First-principles data

polar dissociation of an isolated InF<sub>2</sub>(OH) molecule to InF(OH)⁺ and F⁻ by electron impact by ωB97M-V//ωB97X-D3(BJ) (remark: not checked against measurements) -> thermodynamic threshold energy at 0 K 9.44 eV
the gas-phase dissociative ionization e⁻ + WH2F3 → WHF3 + H⁺ + 2 e⁻ by ωB97M-V//ωB97X-D3(BJ) (remark: not checked against measurements) -> thermodynamic threshold energy at 0 K 15.56 eV
gas-phase ion-pair formation e⁻ + Hacac → CH3C(OH)CHCO⁺ + CH3⁻ + e⁻, parent molecule: acetylacetone (enol) by B2GP-PLYP-D3(BJ)//ωB97X-D3(BJ) (remark: not checked against measurements) -> thermodynamic threshold energy at 0 K 9.94 eV
polar dissociation of an isolated TiCl<sub>4</sub>(NH<sub>3</sub>) molecule to TiCl<sub>3</sub>(NH<sub>3</sub>)⁺ and Cl⁻ by electron impact by B2GP-PLYP-D3(BJ)//ωB97X-D3(BJ) (remark: not checked against measurements) -> thermodynamic threshold energy at 0 K 7.05 eV
gas-phase DEA reaction FeCl<sub>2</sub> + e⁻ → FeCl⁻ + Cl by ωB97M-V//ωB97X-D3(BJ) (remark: not checked against measurements) -> thermodynamic threshold energy at 0 K 3.05 eV
dissociative attachment process e + SiHBrI → Br⁻ + SiHI in the gas phase by PBE0-D3(BJ)//ωB97X-D3(BJ) (remark: not checked against measurements) -> thermodynamic threshold energy at 0 K -0.43 eV
gas-phase ion-pair formation e⁻ + AlMe(iPr) → AlMe⁺ + iPr⁻ + e⁻ by PBE0-D3(BJ)//ωB97X-D3(BJ) (remark: not checked against measurements) -> thermodynamic threshold energy at 0 K 9.53 eV
gas-phase DEA reaction IrOCl<sub>4</sub> + e⁻ → IrOCl<sub>3</sub>⁻ + Cl by r2SCAN-D4//ωB97X-D3(BJ) (remark: not checked against measurements; a ground state's spin is unsure) -> thermodynamic threshold energy at 0 K -1.79 eV
gas-phase reaction e + HfCl(OH)<sub>2</sub> → Hf(OH)<sub>2</sub> + Cl⁺ + 2e by B2GP-PLYP-D3(BJ)//ωB97X-D3(BJ) (remark: not checked against measurements) -> thermodynamic threshold energy at 0 K 18.01 eV
gas-phase dissociative electron attachment e⁻ + EtNH2 → C2H5⁻ + NH2, parent molecule: ethylamine by r2SCAN-D4//ωB97X-D3(BJ) (remark: not checked against measurements) -> thermodynamic threshold energy at 0 K 3.67 eV
gas-phase dissociative electron attachment e⁻ + Sn(OtBu)3 → Sn(OtBu)2⁻ + OtBu by r2SCAN-D4//ωB97X-D3(BJ) (remark: not checked against measurements) -> thermodynamic threshold energy at 0 K 0.73 eV
polar dissociation of an isolated RhBr(CO)<sub>2</sub> molecule to Rh(CO)<sub>2</sub>⁺ and Br⁻ by electron impact by r2SCAN-D4//ωB97X-D3(BJ) (remark: not checked against measurements; a ground state's spin is unsure) -> thermodynamic threshold energy at 0 K 8.01 eV
the gas-phase ion-pair formation e⁻ + Ga(C5Me5)Me2 → GaMe2⁺ + C5Me5⁻ + e⁻ by r2SCAN-D4//ωB97X-D3(BJ) (remark: not checked against measurements) -> thermodynamic threshold energy at 0 K 7.36 eV
gas-phase dissociative ionization e⁻ + Cu(PMe3) → Cu⁺ + PMe3 + 2 e⁻ by PBE0-D3(BJ)//ωB97X-D3(BJ) (remark: not checked against measurements) -> thermodynamic threshold energy at 0 K 8.86 eV
dissociative electron ionisation of an isolated GaClBr<sub>2</sub> molecule into GaBr<sub>2</sub>⁺, atomic chlorine and 2 outgoing electrons by B2GP-PLYP-D3(BJ)//ωB97X-D3(BJ) (remark: not checked against measurements) -> thermodynamic threshold energy at 0 K 11.80 eV
dissociative electron ionisation of an isolated H<sub>2</sub>S molecule into SH⁺, atomic hydrogen and 2 outgoing electrons by r2SCAN-D4//ωB97X-D3(BJ) (remark: not checked against measurements) -> thermodynamic threshold energy at 0 K 14.14 eV